First-principles data

1. zinc-blende SiGe (F-43m), P on Ge's site next to a vacancy of Si, an ordered alloy, in its lowest form at each charge: HSE06 (remark: the spin is unsure; not checked against measurements) change in formation energy at a hydrostatic volume change of -1.5% (charge -1, Fermi level at the valence band top) -154 meV, change in formation energy at a hydrostatic volume change of +1.5% (charge -1, Fermi level at the valence band top) 131 meV, change in formation energy at -2% biaxial strain in the (001) plane in the most favourable orientation (charge -1, Fermi level at the valence band top) -438 meV, change in formation energy at +2% biaxial strain in the (001) plane in the most favourable orientation (charge -1, Fermi level at the valence band top) -8 meV, change in formation energy at -1% strain under uniaxial stress along [110] in the most favourable orientation (charge -1, Fermi level at the valence band top) -182 meV, change in formation energy at +1% strain under uniaxial stress along [110] in the most favourable orientation (charge -1, Fermi level at the valence band top) -31 meV
2. beta-Si3N4 (P63/m), nitrogen on the silicon site (N_Si), minimum-energy configuration at every charge state: HSE06 (remark: not checked against measurements) change in formation energy at a hydrostatic volume change of -1.5% (charge -1, Fermi level at the valence band top) 34 meV, change in formation energy at a hydrostatic volume change of +1.5% (charge -1, Fermi level at the valence band top) -58 meV, change in formation energy at -2% biaxial strain in the (001) plane (charge -1, Fermi level at the valence band top) 6 meV, change in formation energy at +2% biaxial strain in the (001) plane (charge -1, Fermi level at the valence band top) -158 meV, change in formation energy at -1% strain under uniaxial stress along [100] in the most favourable orientation (charge -1, Fermi level at the valence band top) -52 meV, change in formation energy at +1% strain under uniaxial stress along [100] in the most favourable orientation (charge -1, Fermi level at the valence band top) -85 meV
3. zinc-blende GaAs (F-43m), interstitial W, in its lowest form at each charge: HSE06 change in formation energy at a hydrostatic volume change of -1.5% (charge +2, Fermi level at the valence band top) 83 meV, change in formation energy at a hydrostatic volume change of +1.5% (charge +2, Fermi level at the valence band top) -77 meV, change in formation energy at -2% biaxial strain in the (001) plane in the most favourable orientation (charge +2, Fermi level at the valence band top) 261 meV, change in formation energy at +2% biaxial strain in the (001) plane in the most favourable orientation (charge +2, Fermi level at the valence band top) 130 meV, change in formation energy at -1% strain under uniaxial stress along [110] in the most favourable orientation (charge +2, Fermi level at the valence band top) 138 meV, change in formation energy at +1% strain under uniaxial stress along [110] in the most favourable orientation (charge +2, Fermi level at the valence band top) 30 meV
4. 4H-SiC (P63mc), complex of the nitrogen interstitial and the hydrogen interstitial (N_i–H_i), minimum-energy configuration at every charge state: HSE06 (remark: not checked against measurements) change in formation energy at a hydrostatic volume change of -1.5% (charge +1, Fermi level at the valence band top) 261 meV, change in formation energy at a hydrostatic volume change of +1.5% (charge +1, Fermi level at the valence band top) -252 meV, change in formation energy at -2% biaxial strain in the (001) plane (charge +1, Fermi level at the valence band top) 754 meV, change in formation energy at +2% biaxial strain in the (001) plane (charge +1, Fermi level at the valence band top) -532 meV, change in formation energy at -1% strain under uniaxial stress along [100] in the most favourable orientation (charge +1, Fermi level at the valence band top) 115 meV, change in formation energy at +1% strain under uniaxial stress along [100] in the most favourable orientation (charge +1, Fermi level at the valence band top) -131 meV
5. C54 TiSi2, indium substituting for titanium (In_Ti): PBEsol (remark: not checked against measurements) change in formation energy at a hydrostatic volume change of -1.5% 136 meV, change in formation energy at a hydrostatic volume change of +1.5% -137 meV, change in formation energy at -2% biaxial strain in the (001) plane 176 meV, change in formation energy at +2% biaxial strain in the (001) plane -270 meV, change in formation energy at -1% strain under uniaxial stress along [100] 18 meV, change in formation energy at +1% strain under uniaxial stress along [100] -26 meV
6. wurtzite AlN (P63mc), O on N's site next to interstitial H, in its lowest form at each charge: HSE06 (remark: not checked against measurements) change in formation energy at a hydrostatic volume change of -1.5% (charge 0) 46 meV, change in formation energy at a hydrostatic volume change of +1.5% (charge 0) -47 meV, change in formation energy at -2% biaxial strain in the (001) plane (charge 0) -16 meV, change in formation energy at +2% biaxial strain in the (001) plane (charge 0) -24 meV, change in formation energy at -1% strain under uniaxial stress along [100] in the most favourable orientation (charge 0) 0 meV, change in formation energy at +1% strain under uniaxial stress along [100] in the most favourable orientation (charge 0) -2 meV
7. wurtzite GaN (P63mc), F on N's site next to interstitial F, in its lowest form at each charge: HSE06 (remark: not checked against measurements) change in formation energy at a hydrostatic volume change of -1.5% (charge +1, Fermi level at the valence band top) 247 meV, change in formation energy at a hydrostatic volume change of +1.5% (charge +1, Fermi level at the valence band top) -242 meV, change in formation energy at +2% biaxial strain in the (001) plane (charge +1, Fermi level at the valence band top) -483 meV, change in formation energy at -1% strain under uniaxial stress along [100] in the most favourable orientation (charge +1, Fermi level at the valence band top) 115 meV, change in formation energy at +1% strain under uniaxial stress along [100] in the most favourable orientation (charge +1, Fermi level at the valence band top) -105 meV
8. Cu (Fm-3m), substitutional nickel dopant (Ni_Cu): PBEsol (remark: this method missed its lab check) change in formation energy at a hydrostatic volume change of -1.5% -20 meV, change in formation energy at a hydrostatic volume change of +1.5% 19 meV, change in formation energy at -2% biaxial strain in the (111) plane -29 meV, change in formation energy at +2% biaxial strain in the (111) plane 39 meV, change in formation energy at -1% strain under uniaxial stress along [100] -1 meV, change in formation energy at +1% strain under uniaxial stress along [100] 3 meV
9. fluorite-type CoSi2 (Fm-3m), vacancy of Si: PBEsol (remark: not checked against measurements) change in formation energy at a hydrostatic volume change of -1.5% -102 meV, change in formation energy at a hydrostatic volume change of +1.5% 85 meV, change in formation energy at -2% biaxial strain in the (001) plane -144 meV, change in formation energy at +2% biaxial strain in the (001) plane 56 meV, change in formation energy at -1% strain under uniaxial stress along [100] -19 meV, change in formation energy at +1% strain under uniaxial stress along [100] 11 meV
10. cubic Y2O3 (Ia-3), F on O's site next to interstitial H, in its lowest form at each charge: HSE06 (remark: not checked against measurements) change in formation energy at a hydrostatic volume change of -1.5% (charge 0) 56 meV, change in formation energy at a hydrostatic volume change of +1.5% (charge 0) -57 meV, change in formation energy at -2% biaxial strain in the (001) plane in the most favourable orientation (charge 0) 70 meV, change in formation energy at +2% biaxial strain in the (001) plane in the most favourable orientation (charge 0) -76 meV, change in formation energy at -1% strain under uniaxial stress along [110] in the most favourable orientation (charge 0) 5 meV, change in formation energy at +1% strain under uniaxial stress along [110] in the most favourable orientation (charge 0) -27 meV
11. HfO2 (Pca21), Al on Hf's site next to F on O's site, in its lowest form at each charge: HSE06 (remark: not checked against measurements) change in formation energy at a hydrostatic volume change of -1.5% (charge -2, Fermi level at the valence band top) -56 meV, change in formation energy at a hydrostatic volume change of +1.5% (charge -2, Fermi level at the valence band top) 52 meV, change in formation energy at -2% biaxial strain in the (001) plane (charge -2, Fermi level at the valence band top) -91 meV, change in formation energy at +2% biaxial strain in the (001) plane (charge -2, Fermi level at the valence band top) -63 meV, change in formation energy at -1% strain under uniaxial stress along [100] (charge -2, Fermi level at the valence band top) -38 meV, change in formation energy at +1% strain under uniaxial stress along [100] (charge -2, Fermi level at the valence band top) 24 meV
12. B4 ZnO, nitrogen interstitial (N_i), minimum-energy configuration at every charge state: HSE06 (remark: not checked against measurements) change in formation energy at a hydrostatic volume change of -1.5% (charge +1, Fermi level at the valence band top) 207 meV, change in formation energy at a hydrostatic volume change of +1.5% (charge +1, Fermi level at the valence band top) -202 meV, change in formation energy at -2% biaxial strain in the (001) plane (charge +1, Fermi level at the valence band top) 313 meV, change in formation energy at +2% biaxial strain in the (001) plane (charge +1, Fermi level at the valence band top) -332 meV, change in formation energy at -1% strain under uniaxial stress along [100] in the most favourable orientation (charge +1, Fermi level at the valence band top) 44 meV, change in formation energy at +1% strain under uniaxial stress along [100] in the most favourable orientation (charge +1, Fermi level at the valence band top) -39 meV